Simulation summary

RuNiGe<sub>2</sub> (Pmn2<sub>1</sub>) by r2SCAN -> volume 14.1 Å3/atom
Hg3SSeTe (P3m1), -0.8% biaxial strain in the (0001) plane by revPBE -> volume 31.9 Å3/atom